Computed values

We ran an independent-particle absorption spectrum (r²SCAN, shifted to HSE06's gap) on scheelite-type sodium lanthanum tungstate [No. 82] (gap: HSE06, wavelength: 589, thickness: 500) and found that its Abbe value is 36.5.
When SrPb2TeO6 [No. 148] (gap: HSE06, wavelength: 589, thickness: 500) is calculated with an independent-particle absorption spectrum (r²SCAN, shifted to HSE06's gap), the Abbe value is 23.9.
We ran an independent-particle absorption spectrum (r²SCAN+U, shifted to HSE06's gap) on sodium manganese trifluoride [No. 70] (gap: HSE06, wavelength: 589, thickness: 500) and found that its Abbe value is 74.4.
When Li3AuS2 [P42/mcm] (gap: HSE06, wavelength: 1550, thickness: 500) is calculated with an independent-particle absorption spectrum (r²SCAN, shifted to HSE06's gap), the Abbe value is 14.6.
We ran an independent-particle absorption spectrum (r²SCAN+rVV10, shifted to HSE06's gap) on Cs2LaIO6 [No. 225] (gap: HSE06, wavelength: 589, thickness: 500) and found that its Abbe value is 39.4.
When RbTlSbF5 [Cm] (gap: HSE06, wavelength: 589, thickness: 500) is calculated with an independent-particle absorption spectrum (r²SCAN+rVV10, shifted to HSE06's gap), the Abbe value is 33.4.
We ran an independent-particle absorption spectrum (r²SCAN, shifted to HSE06's gap) on Cs2TlScF6 [No. 87] (gap: HSE06, wavelength: 589, thickness: 500) and found that its Abbe value is 46.7.
We ran an independent-particle absorption spectrum (r²SCAN, shifted to HSE06's gap) on Rb3InV2O8 [No. 164] (gap: HSE06, wavelength: 589, thickness: 500) and found that its Abbe value is 30.6.
We ran an independent-particle absorption spectrum (r²SCAN+U, shifted to HSE06's gap) on LiCoFeO3 [C2/m] (gap: HSE06, wavelength: 589, thickness: 500) and found that its Abbe value is 12.6.
When NaAs2F7 [No. 44] (gap: HSE06, wavelength: 589, thickness: 500) is calculated with an independent-particle absorption spectrum (r²SCAN+rVV10, shifted to HSE06's gap), the Abbe value is 45.7.
We ran an independent-particle absorption spectrum (PBE, shifted to HSE06's gap) on Ra3Dy4O9 [No. 155] (gap: HSE06, wavelength: 589, thickness: 500) and found that its Abbe value is 34.9.
We ran an independent-particle absorption spectrum (r²SCAN, shifted to HSE06's gap) on CdSeO3 [Pnma] (gap: HSE06, wavelength: 589, thickness: 500) and found that its Abbe value is 32.7.
We ran an independent-particle absorption spectrum (r²SCAN, shifted to HSE06's gap) on Bi2GeTeO8 [No. 2] (gap: HSE06, wavelength: 589, thickness: 500) and found that its Abbe value is 28.0.
We ran an independent-particle absorption spectrum (r²SCAN, shifted to HSE06's gap) on sodium lutetium sulfide [No. 166] (gap: HSE06, wavelength: 589, thickness: 500) and found that its Abbe value is 17.9.
We ran an independent-particle absorption spectrum (r²SCAN+rVV10, shifted to HSE06's gap) on KLi3S2 [No. 129] (gap: HSE06, wavelength: 589, thickness: 500) and found that its Abbe value is 24.7.
When LaBO3 [Pnma] (gap: HSE06, wavelength: 589, thickness: 500) is calculated with an independent-particle absorption spectrum (r²SCAN, shifted to HSE06's gap), the Abbe value is 57.4.
When Ca5Fe3O8 [F222] (gap: HSE06, wavelength: 589, thickness: 500) is calculated with an independent-particle absorption spectrum (r²SCAN+U, shifted to HSE06's gap), the Abbe value is 29.1.